r²SCAN-L gives CoPd3 (Pmmn) (up-up-down-down magnetic structure) a computed band gap of 0.00 eV.
PBEsol predicts that MgCdZn2Te4 (Amm2) has a computed band gap of 1.13 eV.
MS0 predicts that lithium aluminum disulfide (I-42d) has a computed band gap of 4.33 eV.
HSE06 predicts that Ca4Zn2N2BiSb (P4/mmm) has a computed band gap of 0.00 eV.
PBEsol+DMFT predicts that BaRu2SiP (I4mm) (-3% uniaxial strain parallel to [001]) has a computed band gap of 0.00 eV.
GW (G0W0@r²SCAN) predicts that X2-scandium oxyorthosilicate (C2/c) has a computed band gap of 7.22 eV.
HSE06 gives ScHfFeGe2 (C2/m) a computed band gap of 0.00 eV.
evGW0@r²SCAN predicts that Na2Se5 (C2/m) (+2.25% shear deformation between [001] and [010]) has a computed band gap of 1.40 eV.
HISS predicts that V6CO2 (P-31m) has a computed band gap of 0.00 eV.
PBEsol+D3 gives CS14 (R-3m) (under 1.5 GPa pressure) a computed band gap of 2.01 eV.
HSE06 predicts that RbLi2BrCl2 (Immm) ([010] axis strained by +1.6%, remaining dimensions unchanged) has a computed band gap of 6.01 eV.
HSE06+D3(BJ) gives GaAlAs2 (P6_3mc) a computed band gap of 0.00 eV.